Computed values

With r2SCAN0, we obtain for zirconium incorporated on the hafnium sublattice (Zr_Hf) (site 1 of 2) in TiHfS3Se (P-1) (1-in-4 replacement) (remark: doubtful: the cells may differ in a second way, such as a distortion that only some of them made, so their differences needn't come from the stated change) a computed widest gap near the Fermi level of 1.586 eV and a computed gap between filled and empty levels of 1.586 eV.

Calculations on a neutral titanium-on-magnesium antisite (Ti_Mg) in In3TiMg2S8 (R-3m) (periodic cell with 28 atoms) with HSEsol (remark: doubtful) yield a computed widest gap near the Fermi level of 0.910 eV.

With HISS, we obtain for CoCa5O6 (C2/m) a computed widest gap near the Fermi level of 5.536 eV, a computed gap between filled and empty levels of 5.536 eV and a largest spin moment on one atom of 2.764 μB.

Calculations on a neutral manganese vacancy (V_Mn) (site 2 of 2) in MnNa2SiSe4 (P-4) (periodic cell with 32 atoms) with RS-DDH yield a computed widest gap near the Fermi level of 2.144 eV, a computed gap between filled and empty levels of 0.945 eV, a net spin moment of the cell of 5 μB and a largest spin moment on one atom of 4.539 μB.

Calculations on BaH2Ni3V2O10 (R-3m) with HISS (remark: not the ground state) yield a computed widest gap near the Fermi level of 4.522 eV, a computed gap between filled and empty levels of 4.522 eV and a largest spin moment on one atom of 1.749 μB.

With r2SCAN0, we obtain for a neutral O vacancy (site 1 of 4) in NaNpCO5 (Pmn21) (32-atom cell) (remark: doubtful) a computed widest gap near the Fermi level of 4.901 eV.

With DD-RSH-CAM, we obtain for a neutral chromium vacancy (V_Cr) (site 2 of 2) in SnCr2ZnO6 (R3) (periodic cell with 40 atoms) a computed widest gap near the Fermi level of 3.355 eV, a computed gap between filled and empty levels of 3.355 eV, a net spin moment of the cell of 18 μB and a largest spin moment on one atom of 2.676 μB.

Calculations on Na2CsH3 (Immm) with AM05 yield a computed widest gap near the Fermi level of 2.809 eV and a computed gap between filled and empty levels of 2.809 eV.